Relaxed structures from a DFT study of these cases:
- an O vacancy with added N near the interface of amorphous Al2O3 on amorphous InGa3Zn2O8
- an O vacancy near the interface of amorphous Al2O3 on amorphous InGa3Zn2O8

They can include metastable forms and reference structures, such as a clean host or a free molecule. Learned potentials proposed many of the starting structures, and made any amorphous part.

A periodic cell (Al52Ga30In10NO157Zn20, charge +3), relaxed in r2SCAN:
270
Lattice="11 0 0 0 11 0 0 0 25.3497" pbc="T T T"
Ga 8.38 3.825 0.176
In 2.527 3.861 0.341
O 7.809 9.353 0.287
O 0.348 9.898 0.278
Zn 7.298 0.283 0.533
Zn 3.659 0.674 0.666
O 5.619 7.135 0.773
Ga 5.633 5.211 0.939
Ga 9.602 9.098 0.878
Ga 3.464 7.292 1.046
O 8.955 5.394 1.125
O 5.835 3.202 1.199
In 10.967 6.185 1.178
O 1.542 7.689 1.217
O 3.715 5.35 1.336
O 8.985 2.739 1.575
Zn 10.942 2.885 1.626
O 0.469 1.021 1.724
O 3.072 2.336 1.681
O 3.362 10.121 1.762
Zn 1.521 9.648 1.87
O 9.083 10.48 2.125
O 6.401 0.468 2.24
O 0.722 4.5 2.339
O 9.88 7.772 2.3
Ga 6.09 2.193 2.661
Zn 8.337 6.374 2.685
O 3.974 7.781 2.827
O 5.972 5.396 2.862
Ga 10.385 0.353 3.051
Zn 8.778 3.535 3.234
O 7.284 7.907 3.153
Zn 4.241 4.605 3.269
In 7.394 9.949 3.335
Ga 2.796 1.981 3.426
Ga 5.655 7.172 3.371
Ga 3.938 9.868 3.47
O 0.477 9.841 3.59
O 4.633 2.637 3.879
O 0.997 6.815 3.949
Ga 10.714 8.124 3.914
O 9.956 1.813 4.134
Ga 1.188 4.925 4.054
O 2.992 0.38 4.193
O 7.158 2.553 4.209
O 8.8 5.132 4.196
O 5.554 9.89 4.346
Zn 2.82 7.231 4.43
O 1.719 2.93 4.555
O 3.067 5.236 4.664
O 8.64 10.597 4.939
O 3.154 8.982 5.102
Zn 1.713 10.321 5.129
Ga 8.365 1.413 5.22
O 5.279 7.269 5.215
Ga 5.5 2.155 5.474
O 10.016 7.979 5.587
Zn 10.934 2.746 5.654
O 0.488 4.71 5.779
Ga 4.972 9.024 5.95
In 8.312 4.777 6.123
O 6.765 1.134 6.306
In 2.469 3.932 6.433
O 9.075 2.668 6.457
Zn 4.634 6.277 6.612
Zn 10.862 6.397 6.563
In 8.924 9.385 6.646
O 0.566 10.402 6.625
O 4.221 2.67 6.698
O 4.646 10.576 7.003
O 6.869 9.049 7.085
O 1.421 7.21 7.331
O 1.023 2.578 7.42
O 6.871 3.849 7.48
O 9.335 5.783 7.517
O 6.468 6.063 7.556
Zn 1.427 0.698 7.72
Ga 0.805 8.867 7.677
Ga 6.422 10.791 7.717
O 3.543 5.236 7.753
O 4.278 8.067 7.812
O 8.5 0.046 8.143
In 8.047 2.186 8.321
Ga 4.417 1.95 8.392
N 6.656 4.927 8.425
O 10.077 8.852 8.399
Ga 3.835 9.883 8.573
O 3.103 0.769 8.79
O 6.107 1.373 8.825
Zn 2.704 7.01 8.812
In 6.122 7.877 8.913
O 2.034 9.5 8.868
Ga 0.231 2.866 9.123
Ga 4.821 4.864 9.103
Zn 8.721 5.325 9.264
O 9.46 3.351 9.42
O 0.128 0.943 9.527
O 5.585 9.902 9.48
O 4.287 3.246 9.721
O 1.488 4.019 9.83
Ga 9.5 10.979 9.799
O 7.792 7.34 9.925
Ga 9.522 7.988 9.931
O 4.699 6.444 10.013
Zn 1.852 0.068 10.285
O 10.013 6.314 10.432
O 8.191 1.12 10.533
Zn 6.268 0.429 10.644
O 1.971 7.023 10.637
Ga 2.86 3.322 10.912
O 9.794 9.543 10.97
In 0.676 5.461 11.246
O 2.989 9.839 11.248
O 2.284 1.684 11.456
In 9.125 2.64 11.71
Zn 7.863 6.382 11.792
Ga 4.391 6.418 11.867
Ga 2.151 8.376 11.919
O 3.475 4.693 12.02
O 5.218 1.107 12.084
O 10.925 3.602 12.055
O 8.103 4.493 12.068
O 6.06 7.007 12.349
Zn 3.64 0.136 12.54
O 10.225 1.033 12.776
Ga 1.003 1.46 12.824
O 8.469 7.932 12.923
Ga 9.842 9.18 12.867
O 3.441 7.54 12.997
O 0.589 8.368 12.992
O 0.666 5.679 13.321
Ga 6.135 1.913 13.434
Ga 6.715 8.313 13.547
O 1.933 10.989 13.484
O 7.987 2.145 13.587
O 5.95 3.731 13.64
Zn 4.065 4.145 13.766
Al 7.79 4.142 13.798
O 6.53 10.112 13.754
Al 0.145 4.086 13.865
O 1.364 2.778 13.983
Al 0.697 7.11 14.295
O 9.705 10.063 14.463
Ga 9.403 0.966 14.588
O 9.495 4.043 14.55
O 7.484 5.667 14.743
Al 3.737 7.553 14.86
O 4.192 5.745 14.974
O 5.491 1.407 15.127
O 5.762 7.658 15.073
O 3.407 9.355 15.093
Al 2.023 10.487 15.155
O 2.086 6.87 15.291
O 10.321 7.318 15.33
Al 6.457 10.889 15.316
O 3.288 3.466 15.496
Al 5.869 5.829 15.601
Al 8.758 6.534 15.725
O 10.544 1.94 15.83
Al 1.496 2.536 15.786
O 0.821 4.321 15.784
Al 2.519 5.176 15.832
O 8.05 0.417 15.901
O 2.321 0.982 16.021
Al 9.965 9.028 15.978
O 0.705 9.67 16.037
O 8.27 8.264 16.068
Al 4.793 2.746 16.176
Al 9.82 3.591 16.355
O 5.838 4.17 16.454
O 5.764 9.84 16.52
Al 6.615 8.253 16.733
Al 4.102 9.4 16.746
O 8.134 2.902 16.939
O 9.026 5.211 16.903
O 4.087 7.676 16.983
O 6.733 6.41 17.152
Al 7.357 4.454 17.349
Al 8.03 1.246 17.475
O 2.634 5.325 17.577
O 4.369 1.992 17.668
O 1.611 2.605 17.739
O 2.949 10.236 17.652
Al 1.199 9.652 17.77
Al 2.75 1.065 17.906
Al 2.93 6.996 18.132
O 10.258 9.151 18.087
O 10.392 3.501 18.168
O 1.477 7.988 18.236
O 6.604 0.653 18.327
Al 1.288 4.36 18.352
O 9.437 0.849 18.476
Al 10.998 1.839 18.531
O 6.93 8.574 18.456
O 0.977 0.249 18.572
O 0.216 5.751 18.597
Al 9.551 5.083 18.935
Al 7.34 6.873 18.916
Al 10.838 7.462 18.951
O 7.59 4.814 19.068
O 9.085 6.893 19.061
Al 5.209 1.595 19.209
Al 9.542 10.278 19.339
Al 6.47 10.104 19.369
O 3.474 0.972 19.674
O 4.826 9.382 19.658
O 3.562 6.821 19.752
O 2.014 4.253 20.049
O 6.047 2.948 20.12
O 6.069 6.484 20.098
O 0.567 1.927 20.241
O 8.048 10.089 20.227
Al 1.085 0.177 20.465
Al 6.248 4.736 20.502
O 5.807 0.496 20.627
Al 5.003 7.86 20.636
O 2.203 9.762 20.591
O 9.872 4.724 20.663
O 0.264 7.526 20.678
Al 3.875 10.504 20.663
Al 3.047 5.52 20.803
O 10.536 10.35 20.767
Al 1.43 3.047 21.224
O 4.48 4.646 21.397
Al 6.666 1.855 21.451
Al 0.138 5.845 21.514
Al 1.826 8.159 21.514
O 6.322 8.606 21.674
O 8.352 2.337 21.945
O 1.893 6.263 21.904
O 3.684 8.181 21.892
Al 7.715 9.567 21.888
O 7.292 4.881 22.015
Al 8.968 4.188 22.111
O 1.113 0.42 22.276
O 2.799 2.465 22.251
O 0.531 3.997 22.365
O 4.022 10.931 22.485
Al 4.239 3.414 22.64
Al 10.739 10.177 22.578
O 9.208 9.055 22.72
O 5.719 2.462 22.835
O 9.912 6.023 22.796
O 7.229 0.076 22.883
Al 2.595 0.836 23.024
O 0.939 8.836 23.041
Al 8.563 1.355 23.436
Al 6.683 5.767 23.422
O 5.108 6.384 23.515
Al 9.344 7.47 23.532
Al 4.295 7.894 23.485
Al 5.49 10.766 23.49
O 10.063 0.476 23.887
O 9.355 3.74 23.91
Al 0.109 4.007 24.026
O 7.681 7.103 24.058
O 5.436 9.132 24.192
O 4.146 3.496 24.42
O 2.224 0.597 24.7
Al 5.806 2.614 24.725
O 2.987 7.955 24.676
O 7.609 1.956 24.825
O 6.723 4.559 24.797
Al 1.17 8.381 24.771
O 5.29 0.828 24.927
O 1.016 5.184 24.979
O 10.354 7.72 24.987
O 0.609 2.632 25.058
Al 6.636 8.155 25.064
Al 0.497 0.757 25.197

A periodic cell (Al52Ga30In10NO157Zn20, charge +5), relaxed in HSE06:
270
Lattice="11 0 0 0 11 0 0 0 25.3497" pbc="T T T"
Ga 8.347 3.795 0.128
O 0.344 9.857 0.243
In 2.513 3.805 0.297
O 7.761 9.296 0.303
Zn 7.196 0.236 0.43
Zn 3.661 0.616 0.662
O 5.592 7.094 0.705
Ga 9.584 9.082 0.81
Ga 5.623 5.193 0.938
Ga 3.522 7.247 0.986
O 8.911 5.362 1.097
In 10.926 6.153 1.132
O 5.827 3.184 1.189
O 1.56 7.636 1.233
O 3.699 5.31 1.275
O 8.958 2.703 1.524
Zn 10.902 2.845 1.526
O 0.452 0.995 1.669
O 3.058 2.315 1.705
Zn 1.527 9.626 1.812
O 3.345 10.148 1.883
O 9.078 10.438 2.081
O 6.387 0.413 2.187
O 9.808 7.761 2.249
O 0.643 4.448 2.283
Ga 6.062 2.124 2.614
Zn 8.266 6.381 2.613
O 4.037 7.74 2.804
O 5.886 5.363 2.896
Ga 10.36 0.342 2.979
Zn 8.696 3.53 3.139
Zn 4.152 4.497 3.158
In 7.388 9.878 3.206
O 7.223 7.829 3.33
Ga 2.813 1.853 3.429
O 0.439 9.828 3.522
Ga 5.603 7.06 3.608
Ga 3.9 9.776 3.585
Ga 10.634 8.148 3.839
O 4.627 2.553 3.861
Ga 1.048 4.834 3.989
O 0.786 6.726 3.965
Zn 2.622 7.176 3.998
O 9.957 1.747 4.138
O 8.778 5.109 4.094
O 7.144 2.465 4.173
O 3.013 0.316 4.329
O 5.583 9.871 4.319
O 2.904 5.189 4.479
O 1.722 2.833 4.558
O 8.588 10.554 4.877
O 2.968 8.77 5.061
Zn 1.637 10.202 5.067
Ga 8.353 1.363 5.178
Ga 5.563 2.114 5.419
O 5.178 7.257 5.457
Zn 0.026 2.536 5.633
O 10.19 8.118 5.611
O 0.299 4.633 5.697
Ga 5.543 9.011 5.939
In 8.867 4.699 6.027
O 6.795 1.123 6.344
In 2.55 3.891 6.256
Zn 0.061 6.496 6.429
O 9.105 2.603 6.47
Zn 3.533 7.183 6.586
In 9.009 9.456 6.613
O 0.601 10.53 6.63
O 4.323 2.685 6.674
O 4.782 10.354 7.045
O 7.04 9.095 7.058
O 6.987 4.08 7.302
O 1.557 7.374 7.336
O 1.131 2.613 7.411
O 9.483 5.936 7.449
O 3.369 5.367 7.455
O 6.602 6.151 7.489
Ga 0.775 9.006 7.65
Zn 1.569 0.753 7.708
N 6.29 5.042 7.782
Ga 6.534 10.759 7.821
O 8.552 0.08 8.192
In 8.123 2.188 8.329
Ga 4.491 1.957 8.357
O 4.233 8.007 8.427
O 10.095 8.923 8.408
Ga 3.929 9.86 8.63
O 3.24 0.701 8.771
O 6.186 1.446 8.831
Ga 4.458 4.965 8.817
O 2.015 9.509 8.919
Ga 0.332 2.877 9.117
Zn 2.448 7.429 9.139
Zn 9.359 5.387 9.232
O 9.558 3.429 9.304
O 0.199 0.977 9.525
O 4.203 3.319 9.559
O 5.768 9.973 9.58
Ga 9.57 0.036 9.834
In 5.982 7.871 9.801
O 1.52 4.04 9.902
O 7.93 7.149 9.929
Ga 9.547 8.051 9.945
O 4.912 6.061 10.143
Zn 1.926 0.071 10.307
O 10.492 6.535 10.274
O 8.291 1.25 10.517
Zn 6.366 0.573 10.7
Ga 2.916 3.287 10.918
O 2.318 6.983 10.962
O 9.755 9.585 11.005
O 3.067 9.821 11.288
In 0.815 5.454 11.396
O 2.311 1.662 11.473
In 9.167 2.674 11.813
Ga 4.117 6.412 11.822
Zn 7.777 6.392 11.872
O 5.898 7.407 12.002
O 5.236 1.224 12.081
O 10.928 3.661 12.101
O 8.143 4.549 12.111
O 3.379 4.638 12.099
Ga 2.215 8.512 12.211
Zn 3.726 0.155 12.573
O 10.263 1.05 12.815
Ga 1.051 1.416 12.885
O 8.364 7.992 12.894
Ga 9.803 9.169 12.917
O 0.565 8.358 13.063
O 3.476 7.549 13.162
O 0.67 5.689 13.42
Ga 6.145 1.966 13.479
Ga 6.606 8.426 13.499
O 1.993 10.93 13.501
O 7.995 2.16 13.59
O 5.978 3.785 13.65
O 6.445 10.212 13.744
Zn 4.087 4.153 13.825
Al 7.814 4.168 13.836
Al 0.157 4.081 13.943
O 1.369 2.76 14.01
Al 0.683 7.111 14.409
O 9.69 10.069 14.489
Ga 9.409 0.97 14.629
O 9.495 4.016 14.581
O 7.496 5.707 14.727
O 4.196 5.741 15.039
Al 3.75 7.547 14.993
O 5.768 7.662 15.02
O 5.48 1.45 15.146
O 3.414 9.354 15.155
Al 2.044 10.48 15.213
Al 6.429 10.927 15.342
O 2.082 6.863 15.38
O 10.278 7.325 15.382
O 3.287 3.467 15.526
Al 5.889 5.827 15.605
Al 1.491 2.534 15.822
O 0.827 4.31 15.798
Al 8.702 6.566 15.809
O 8.029 0.438 15.903
O 10.543 1.937 15.851
Al 2.522 5.16 15.875
O 2.32 0.99 16.035
Al 9.955 9.041 16.026
O 0.701 9.665 16.047
O 8.259 8.313 16.093
Al 4.781 2.762 16.226
Al 9.801 3.571 16.388
O 5.851 4.176 16.466
O 5.757 9.839 16.516
Al 6.618 8.275 16.748
Al 4.107 9.41 16.812
O 9.007 5.189 16.911
O 8.126 2.884 16.967
O 4.1 7.672 16.993
O 6.77 6.435 17.116
Al 7.357 4.427 17.372
Al 8.012 1.23 17.5
O 2.633 5.31 17.609
O 4.355 1.988 17.696
O 2.92 10.242 17.662
O 1.599 2.601 17.756
Al 1.182 9.648 17.791
Al 2.734 1.066 17.936
Al 2.917 6.986 18.138
O 10.255 9.15 18.082
O 10.384 3.494 18.179
O 1.47 7.982 18.241
O 6.585 0.63 18.332
Al 1.276 4.351 18.371
O 9.429 0.839 18.476
Al 10.983 1.833 18.546
O 6.898 8.56 18.475
O 0.957 0.247 18.581
O 0.206 5.743 18.587
Al 9.543 5.085 18.934
Al 7.333 6.867 18.928
O 9.079 6.891 19.033
Al 10.833 7.448 18.951
O 7.57 4.83 19.071
Al 5.199 1.571 19.227
Al 9.541 10.275 19.339
Al 6.456 10.092 19.41
O 4.791 9.385 19.621
O 3.465 0.953 19.687
O 3.563 6.812 19.748
O 6.039 2.944 20.106
O 2.003 4.251 20.055
O 6.063 6.484 20.109
O 8.054 10.079 20.218
O 0.555 1.917 20.251
Al 1.06 0.171 20.475
Al 6.227 4.73 20.503
O 5.823 0.49 20.636
Al 4.988 7.864 20.611
O 2.159 9.745 20.573
O 9.859 4.719 20.652
O 0.244 7.501 20.674
Al 3.825 10.463 20.654
Al 3.043 5.515 20.8
O 10.52 10.339 20.772
Al 1.427 3.037 21.218
Al 6.669 1.865 21.432
O 4.467 4.627 21.39
Al 0.138 5.818 21.506
Al 1.801 8.143 21.499
O 6.293 8.668 21.622
O 8.348 2.328 21.926
O 1.89 6.263 21.893
O 3.663 8.204 21.859
Al 7.718 9.569 21.877
O 7.279 4.86 22.006
Al 8.958 4.179 22.095
O 2.78 2.444 22.246
O 1.097 0.395 22.286
O 0.532 4.002 22.341
O 4.001 10.916 22.457
Al 4.227 3.382 22.616
Al 10.727 10.15 22.573
O 9.198 9.03 22.714
O 5.705 2.436 22.814
O 9.91 5.982 22.793
O 7.241 0.057 22.89
Al 2.585 0.816 23.015
O 0.922 8.807 23.028
Al 8.561 1.355 23.417
Al 6.659 5.748 23.4
Al 4.273 7.907 23.447
Al 5.484 10.756 23.424
O 5.106 6.413 23.454
Al 9.338 7.438 23.501
O 10.048 0.454 23.88
O 9.351 3.7 23.888
Al 0.098 3.994 23.994
O 7.672 7.08 24.017
O 5.42 9.131 24.157
O 4.13 3.458 24.396
O 2.233 0.56 24.695
Al 5.789 2.598 24.693
O 2.98 7.95 24.664
Al 1.164 8.345 24.747
O 7.582 1.951 24.791
O 6.687 4.546 24.779
O 5.279 0.799 24.893
O 0.627 2.602 24.998
O 0.999 5.144 24.976
O 10.348 7.688 24.965
Al 6.604 8.119 25.001
Al 0.496 0.725 25.145

A periodic cell (Al52Ga30In10NO157Zn20, charge +4, net moment 1 μB), relaxed in HSE06:
270
Lattice="11 0 0 0 11 0 0 0 25.3497" pbc="T T T"
Ga 8.372 3.839 0.159
O 0.348 9.879 0.237
In 2.526 3.834 0.34
O 7.78 9.332 0.288
Zn 7.256 0.281 0.496
Zn 3.665 0.653 0.687
O 5.611 7.118 0.689
Ga 9.594 9.102 0.817
Ga 5.643 5.218 0.946
Ga 3.534 7.276 0.978
O 8.946 5.402 1.113
O 5.846 3.212 1.211
In 10.962 6.184 1.172
O 1.573 7.677 1.202
O 3.724 5.34 1.288
Zn 10.919 2.856 1.541
O 8.97 2.754 1.555
O 0.447 1.002 1.67
O 3.082 2.331 1.726
Zn 1.523 9.665 1.822
O 3.348 10.167 1.878
O 9.07 10.485 2.067
O 6.419 0.473 2.236
O 9.808 7.797 2.245
O 0.704 4.447 2.272
Ga 6.092 2.186 2.666
Zn 8.285 6.377 2.655
O 4.046 7.765 2.775
O 5.941 5.412 2.887
Ga 10.351 0.373 2.998
Zn 8.802 3.533 3.224
Zn 4.215 4.55 3.202
In 7.407 9.913 3.24
O 7.249 7.861 3.327
Ga 2.853 1.913 3.469
O 0.424 9.85 3.529
Ga 5.612 7.119 3.574
Ga 3.896 9.818 3.588
O 0.813 6.733 3.81
Ga 10.648 8.145 3.841
O 4.662 2.628 3.909
Ga 1.143 4.852 3.978
Zn 2.635 7.217 3.996
O 9.955 1.818 4.115
O 7.168 2.551 4.217
O 8.811 5.141 4.166
O 3.013 0.351 4.326
O 5.588 9.854 4.305
O 1.73 2.88 4.55
O 2.977 5.252 4.501
O 8.65 10.601 4.867
O 2.963 8.815 5.02
Zn 1.635 10.24 5.068
Ga 8.367 1.405 5.2
O 5.161 7.265 5.415
Ga 5.609 2.255 5.512
O 10.147 8.059 5.588
Zn 10.943 2.736 5.655
O 0.5 4.699 5.72
Ga 5.529 9.002 5.933
In 8.368 4.825 6.087
O 6.789 1.097 6.322
In 2.505 3.924 6.308
O 9.088 2.667 6.447
Zn 10.974 6.429 6.45
Zn 3.573 7.077 6.564
In 9.044 9.48 6.6
O 0.577 10.47 6.637
O 4.235 2.65 6.693
O 7.058 9.101 7.016
O 4.766 10.322 7.046
O 6.805 3.746 7.215
O 6.67 5.919 7.335
O 1.547 7.323 7.274
O 1.067 2.604 7.428
O 9.478 5.765 7.449
O 3.316 5.362 7.568
Zn 1.503 0.752 7.683
Ga 0.796 8.945 7.655
Ga 6.517 10.739 7.804
N 6.277 4.833 7.864
O 8.55 0.084 8.188
In 8.065 2.202 8.281
Ga 4.441 1.903 8.362
O 4.248 7.954 8.371
O 10.094 8.86 8.377
Ga 3.9 9.799 8.617
O 3.18 0.648 8.746
O 6.137 1.374 8.828
Ga 4.565 4.888 8.791
O 2.019 9.423 8.935
Zn 2.484 7.247 9.05
Ga 0.273 2.864 9.121
Zn 9.245 5.365 9.256
O 9.493 3.383 9.379
O 0.166 0.956 9.542
O 4.189 3.269 9.569
O 5.743 9.907 9.572
In 5.985 7.805 9.729
Ga 9.528 0.04 9.843
O 1.479 4.012 9.906
O 7.933 7.112 9.92
Ga 9.551 8.025 9.926
O 4.897 6.034 10.132
Zn 1.893 0.039 10.279
O 10.46 6.492 10.265
O 8.235 1.202 10.55
Zn 6.326 0.515 10.69
Ga 2.895 3.274 10.899
O 2.309 6.948 10.92
O 9.742 9.562 10.988
O 3.038 9.821 11.29
In 0.793 5.43 11.378
O 2.293 1.646 11.463
In 9.136 2.668 11.774
Ga 4.113 6.387 11.797
Zn 7.751 6.381 11.866
O 5.897 7.383 11.997
O 5.221 1.195 12.087
O 10.905 3.639 12.111
O 8.128 4.542 12.115
O 3.366 4.617 12.092
Ga 2.203 8.469 12.15
Zn 3.675 0.173 12.553
O 10.241 1.048 12.807
Ga 1.026 1.428 12.865
O 8.363 7.973 12.898
Ga 9.796 9.155 12.897
O 0.561 8.344 13.037
O 3.459 7.525 13.137
O 0.668 5.674 13.407
Ga 6.138 1.949 13.469
Ga 6.598 8.413 13.48
O 1.962 10.95 13.507
O 7.987 2.162 13.593
O 5.965 3.768 13.657
O 6.468 10.198 13.747
Zn 4.075 4.142 13.813
Al 7.806 4.151 13.836
Al 0.145 4.07 13.934
O 1.363 2.757 14.008
Al 0.685 7.102 14.382
O 9.69 10.058 14.474
Ga 9.407 0.967 14.614
O 9.489 4.022 14.589
O 7.488 5.692 14.731
O 4.19 5.734 15.034
Al 3.742 7.541 14.968
O 5.763 7.655 15.013
O 5.486 1.439 15.15
O 3.404 9.349 15.143
Al 2.035 10.482 15.202
Al 6.439 10.918 15.339
O 2.077 6.858 15.367
O 10.283 7.321 15.362
O 3.286 3.46 15.527
Al 5.881 5.822 15.604
O 10.541 1.935 15.847
Al 1.49 2.529 15.817
O 0.824 4.306 15.802
Al 8.711 6.555 15.788
O 8.039 0.43 15.905
Al 2.519 5.157 15.87
O 2.32 0.985 16.041
Al 9.956 9.035 16.005
O 0.696 9.668 16.048
O 8.265 8.298 16.095
Al 4.785 2.755 16.22
Al 9.805 3.572 16.387
O 5.849 4.171 16.469
O 5.758 9.832 16.511
Al 6.618 8.267 16.743
Al 4.104 9.406 16.794
O 9.009 5.193 16.913
O 8.129 2.885 16.969
O 4.097 7.669 16.985
O 6.757 6.429 17.121
Al 7.359 4.431 17.37
Al 8.021 1.23 17.498
O 2.632 5.311 17.605
O 4.362 1.986 17.697
O 2.925 10.237 17.66
O 1.603 2.601 17.758
Al 1.184 9.649 17.789
Al 2.741 1.063 17.936
Al 2.92 6.987 18.135
O 10.262 9.15 18.092
O 10.389 3.497 18.181
O 1.474 7.982 18.239
O 6.594 0.631 18.333
Al 1.277 4.353 18.371
O 9.438 0.845 18.477
Al 10.993 1.837 18.549
O 6.903 8.559 18.472
O 0.965 0.249 18.584
O 0.208 5.746 18.589
Al 9.546 5.087 18.938
Al 7.335 6.865 18.926
O 9.081 6.891 19.042
Al 10.835 7.453 18.952
O 7.577 4.826 19.072
Al 5.208 1.572 19.231
Al 9.553 10.282 19.343
Al 6.464 10.089 19.409
O 4.798 9.388 19.622
O 3.471 0.954 19.69
O 3.568 6.813 19.744
O 6.049 2.94 20.12
O 2.006 4.257 20.058
O 6.064 6.477 20.103
O 8.063 10.091 20.216
O 0.568 1.926 20.253
Al 1.077 0.179 20.479
Al 6.236 4.728 20.511
O 5.823 0.49 20.637
Al 4.998 7.865 20.606
O 2.174 9.754 20.58
O 9.868 4.723 20.657
O 0.255 7.51 20.674
Al 3.845 10.471 20.666
Al 3.051 5.518 20.802
O 10.532 10.353 20.776
Al 1.433 3.047 21.229
O 4.472 4.626 21.394
Al 6.675 1.857 21.452
Al 0.146 5.829 21.508
Al 1.811 8.153 21.503
O 6.317 8.659 21.601
O 8.354 2.346 21.941
O 1.9 6.272 21.893
O 3.678 8.214 21.854
Al 7.723 9.583 21.878
O 7.288 4.872 22.012
Al 8.969 4.197 22.11
O 1.113 0.408 22.289
O 2.789 2.46 22.257
O 0.537 4.014 22.352
O 4.016 10.933 22.472
Al 4.236 3.396 22.639
Al 10.737 10.168 22.579
O 9.205 9.051 22.715
O 5.712 2.443 22.833
O 9.911 6.004 22.785
O 7.241 0.085 22.877
Al 2.596 0.831 23.026
O 0.931 8.82 23.027
Al 8.569 1.373 23.43
Al 6.674 5.765 23.407
O 5.117 6.418 23.434
Al 4.296 7.92 23.441
Al 9.353 7.458 23.508
Al 5.494 10.79 23.458
O 10.057 0.474 23.877
O 9.364 3.729 23.905
Al 0.116 4.011 24.012
O 7.684 7.101 24.017
O 5.444 9.147 24.143
O 4.141 3.475 24.417
O 3 7.969 24.648
O 2.243 0.577 24.704
Al 5.803 2.614 24.723
O 7.601 1.966 24.81
O 6.709 4.567 24.791
Al 1.176 8.363 24.751
O 5.293 0.82 24.924
O 0.639 2.617 25.006
O 1.014 5.167 24.987
O 10.361 7.705 24.965
Al 6.628 8.149 25.004
Al 0.504 0.742 25.155
